Calculated properties

Calculations on HfWSi2C4 (P3m1, No. 156) with PET-OMAD-S (machine-learned potential) yield an E_form of 0.08 eV atom⁻¹.

Calculations on Mg3RhGa2 (Immm, No. 71) ([100] axis strained uniaxially by +2%) with mTASK yield an electronic DOS in a window of about ±0.2 eV centered on the Fermi energy of 0.396 states/eV per atom.